DFT results

Q: What does r2SCAN give for the (20-21) twin boundary in TaN of WC structure type (remark: not checked against measurements; a lower structure may exist)?
A: The separation energy is 3.75 J m⁻².

Task: estimate the PBEsol result for the Σ29(423)[11-2] symmetric tilt GB in fcc Ir (remark: not checked against measurements).
Answer: separation energy 4.60 J m⁻²

Q: What does RPBE give for the Σ7 (321)[-111] symmetric tilt grain boundary in CsCl-type IrAl (remark: not checked against measurements)?
A: The separation energy is 2.91 J m⁻².

Task: estimate the RPBE result for the Σ5 (430)/(100)[001] asymmetric tilt grain boundary in bcc Nb (remark: not checked against measurements; may depend on the cell's size).
Answer: separation energy 3.03 J m⁻²

Q: What does r2SCAN give for the (433) twin boundary of C11b-MoSi2 (remark: not checked against measurements)?
A: The separation energy is 3.08 J m⁻².

Task: estimate the HSE06 result for the (-103) twin boundary in monoclinic HfO2 (remark: not checked against measurements; a lower structure may exist; may depend on the cell's size).
Answer: separation energy 2.09 J m⁻²

Task: estimate the RPBE result for the (110)/(114)[1-10] asymmetric tilt CSL boundary (Σ = 3) in B1-phase ZrN (remark: not checked against measurements; the cut leaves faces that lie above the crystal's plain ones).
Answer: separation energy 3.29 J m⁻²

Q: What does PBEsol give for the Σ19 (532)[-111] symmetric tilt grain boundary in fcc Rh (remark: not checked against measurements)?
A: The separation energy is 4.25 J m⁻².

Task: estimate the RPBE result for the Σ83(735)[11-2] symmetric tilt grain boundary in fcc aluminum (remark: not checked against measurements).
Answer: separation energy 1.25 J m⁻²

Q: What does RPBE give for the Σ7 (321)[-111] symmetric tilt grain boundary in rock-salt TiC (remark: not checked against measurements)?
A: The separation energy is 3.26 J m⁻².

Task: estimate the r2SCAN result for hcp-Hf symmetric tilt GB, GB plane (22-41), tilt axis [1-100] (remark: not checked against measurements; the work of separation may be too high; may not be converged; may depend on the cell's size).
Answer: separation energy 3.42 J m⁻²

Task: estimate the r2SCAN result for the bcc Mo(110) / 29 O atoms per nm² / hcp Ru(0001) junction (listed from the bottom up, matched at 14:15 surface cells, strained by up to 1.4%, each crystal's close-packed rows turned from the last one's by 11°) (remark: this method missed its lab check; an idealized interface; the parted faces rebuild; a lower structure may exist).
Answer: W_sep,min 0.84 J m⁻²

Task: estimate the RPBE result for fcc copper bicrystal with a Σ3 [1-10] asymmetric tilt boundary joining (7 7 -11) and (-5 -5 13) planes (remark: not checked against measurements; a lower structure may exist).
Answer: separation energy 2.05 J m⁻²

Q: What does PBEsol give for the Σ59 (553)[1-10] symmetric tilt grain boundary in CsCl-type RuAl (remark: not checked against measurements)?
A: The separation energy is 4.56 J m⁻².

Q: What does PBEsol give for the Σ37 (610)[001] symmetric tilt grain boundary in bcc Mo (remark: not checked against measurements)?
A: The separation energy is 5.24 J m⁻².

Task: estimate the r2SCAN result for the Σ27 (552)[1-10] symmetric tilt grain boundary in CsCl-type NiAl (remark: not checked against measurements; the cut leaves faces that lie above the crystal's plain ones).
Answer: separation energy 2.92 J m⁻²